Calculated properties

| formula | symmetry | case | theory | remark | result |
|---|---|---|---|---|---|
| BCl3 adsorbed on Ru(0001)-(2×2)-O with 0.25 ML O in hcp hollows | - | non-dissociative adsorption, θ = 0.99 nm⁻² | rev-vdW-DF2 | not checked against measurements; at best metastable, as a reacted form is lower in r2SCAN+rVV10 | adsorption energy (negative if bound) -0.88 eV |
| an O vacancy in amorphous In-Ga oxide (In:Ga = 2:1) | - | mean over samples | DFT-r2SCAN | a learned potential made the glass; not checked against measurements; the RPA puts such levels lower in energy; some of its traps are shallow in r2SCAN, and may ionise in a larger cell | E_c − E(+2/0), lowest-energy site for each charge state -0.65 eV |
| amorphous InGaZnO_x (In/Ga/Zn molar ratio 1/2/1) | - | O atom (neighbours Ga at 1.84 Å (which has 4 O), Ga at 1.86 Å (4 O), Zn at 1.89 Å (4 O); 2.48 Å from the defect) at an O vacancy (charge +2; the missing O was bonded to 3 Ga; nearest metals Ga at 2.5 Å, Ga at 2.7 Å, Ga at 3.3 Å, Zn at 3.3 Å and Zn at 3.4 Å), spectral broadening 1 eV, measured ZnO peak used as the energy calibration standard | LAK with a full core hole on r2SCAN geometries | not checked against measurements; a learned potential made the glass; includes a lasting rearrangement of the glass | σ_peak (O K-edge absorption, 1st of 3 peaks) 1.16 Mb; absolute height of the 2nd of 3 peaks in the oxygen K-edge absorption spectrum 0.72 Mb; maximum cross-section of the 3rd of 3 peaks in the O K-edge absorption spectrum 0.41 Mb |
| (Sc, Mo) co-doped rutile TiO2 with 2 Sc and 1 Mo on Ti sites in 8 formula units | - | single-domain Imm2 phase, lowest-energy configuration sampled, clamped at its stress-free lattice, 0 K, parent rutile axes ordered a ≤ b | DFT-PBEsol | the same calculation in r2SCAN+rVV10 missed its lab check; the cell is polar, so this may be a frozen ferroelectric's response; undoped rutile TiO2 comes out much too soft | lowest principal static dielectric constant 22.9; middle eigenvalue of the static dielectric tensor 56.1; maximum principal static relative permittivity 102 |
| Sb_Ge in free-standing puckered monolayer GeS | - | - | rev-vdW-DF2 | - | lowest-energy charge state for a mid-gap Fermi level 1 e |
| polar orthorhombic (Pca21) ZrO2 with Ge on 6.25% of the cation sites | - | clamped to the polar phase's (111) plane at -2% biaxial strain, in its own lowest orientation, one quasi-random Zr30Ge2O64 cell | r2SCAN+rVV10 | - | Q_Bader(Ge), mean 2.53 e; Q_Bader(Zr), mean 2.69 e; Q_Bader(O), mean -1.34 e |
| cubic BAs | F-43m | γ-line for a rigid shift of 1/2[1-10] on the (111) plane, shuffle plane, 3% compression along the slip-plane normal, work done against that constant stress included | HSE06 on r2SCAN geometries | not checked against measurements | unstable stacking fault energy γ_usf with relaxation only normal to the slip plane 3601 mJ/m² |
| tetragonal (P42/nmc) Hf0.5Zr0.5O2 co-doped with Al on 6.25% and Ga on 6.25% of the cation sites, with compensating vacancies on 3.12% of the O sites | - | cell and ions relaxed to zero stress, single Hf14Zr14Al2Ga2O62 SQS cell | r2SCAN+rVV10 | not checked against measurements; the tetragonal cell is distorted, and is tetragonal only on average | shortest pseudocubic lattice parameter 5.034 Å; intermediate-length cell edge in the pseudocubic setting 5.079 Å; largest of the three pseudocubic cell lengths 5.206 Å |
| aqueous Si-Si cleavage reaction between H3PO4 and the Si(SiH3)F2-SiH3 cluster model of silicon | - | 3 additional explicit H₂O, etchant at 1 mol L⁻¹, associative reaction path | PBE0-D3(BJ)/SMD//B3LYP-D4 | this method missed its lab check; in ωB97M-V/SMD it lies below a neighboring minimum, so is no barrier from that side; the vibrations don't confirm a saddle | Gibbs free energy of the first transition state (Si-O bond formation) relative to the separated reactants at 25 °C 19.0 kJ/mol |
| ScCl3(AsH3) → ScCl3 + AsH3 (gas phase) | - | - | B2GP-PLYP-D3(BJ)//ωB97X-D3(BJ) | not checked against measurements | bond cleavage energy at 0 K 0.94 eV |
| substitutional Si on Al sites at the RuAl(110)/TiN(111) interface (Ti-terminated TiN) | - | areal solute density 1/1.64 nm⁻², commensurate 13:21 surface cells, θ = 11.3°, ε(TiN) = 1.7%, -1.2% | DFT-r2SCAN | not checked against measurements; an idealized interface, with no sites tried inside the TiN; the conductor would break within itself first | ΔE_FS of a substitutional solute, bulk RuAl site to RuAl fracture surface (negative if bound) -0.10 eV |
| amorphous Al2O3 with 7.2×10¹⁴ OH/cm² | - | reaction [C4H12NSi]* + Mo(C6H6)2 → [C4H12NSi]Mo(C6H6)* + C6H6 at a full inhibitor layer of bis(dimethylamino)dimethylsilane (bound by SiMe2(NMe2)2 + H* → SiC4H12N* + C2H7N; 1.8 per nm²), 1.11 nm² surface unit cell | rev-vdW-DF2//r2SCAN+rVV10 | not checked against measurements; a structure isn't fully relaxed; from a constrained structure, not a true saddle; one patch of a glass that a learned potential made; the slab has a lower form; the true top may be higher | ΔE_TS (vs. separated reactants) 1.80 eV |
| Pt-substitutional Cr in freestanding ML 1T-PtSe2 | - | - | r2SCAN+rVV10 | not checked against measurements | formation energy when neutral (from bcc Cr and fcc Pt) -0.16 eV |
| a-InGaZnO4 at a low density of 5.53 g/cm³ | - | In atom (bonded to 5 O; to 6 O without the defect; 2.70 Å from the defect) at an O vacancy (charge 0; the missing O was bonded to 2 In and 1 Ga; nearest metals Ga at 1.8 Å, In at 1.8 Å, In at 2.7 Å, Ga at 2.9 Å and Zn at 3.3 Å) | DFT-r2SCAN | not checked against measurements; a learned potential made the glass; with the core hole its sign may differ | initial-state ΔBE(In 1s) vs. the In mean in the defect-free film 0.23 eV; initial-state contribution to the In 1s binding energy shift, referenced to the same atom with no defect present 0.33 eV |
| amorphous In-Ga-Zn oxide (In:Ga:Zn = 3:2:1) | - | O atom (neighbours Zn at 2.06 Å (which has 5 O), In at 2.15 Å (5 O), In at 2.16 Å (6 O), In at 2.24 Å (6 O); 2.68 Å from the defect) at interstitial H (charge -1; as H on metal; nearest metals In at 1.9 Å, In at 1.9 Å, Zn at 2.7 Å, In at 3.2 Å and In at 3.3 Å) | LAK on r2SCAN geometries | such values missed their lab check; a learned potential made the glass; usually not the lowest form at this charge | electric quadrupole coupling constant C_Q of the O-17 nucleus 1.83 MHz; EFG asymmetry parameter η 0.72 |
| initially bare TiN(100), then modified (N replaced by O: 5.6 per nm²) | - | recoil ejection of O from the surface, O bonded to 5 Ti atoms of the slab and 0.16 Å lower than the highest atom, initial velocity along the outward normal, 0.71 nm² supercell, T = 0 K | DFT-r2SCAN | - | mean length of its O-Ti bonds to the surface (before the kick) 2.21 Å; QTAIM charge of the kicked O atom prior to the kick -1.43 e; mean Bader charge on the bonded Ti neighbors before the kick 1.70 e |